| crystal | space group | case | theory | minimum Ar-Si distance [angstrom] | minimum Ar-Ru distance [angstrom] | distance from Ar to the nearest ideal Si lattice site (vacant) [angstrom] | Ar hop length [angstrom] |
|---|---|---|---|---|---|---|---|
| ruthenium monosilicide | Pm$\bar{3}$m | Ar interstitial migration, at rest Ar takes a site of Si and pushes that atom out, at the highest saddle for diffusion in three dimensions, Ar next to 2 Si and 4 Ru, host Si displaced off the lattice sites | r2SCAN | 2.20 | 2.44 | 1.13 | 1.03 |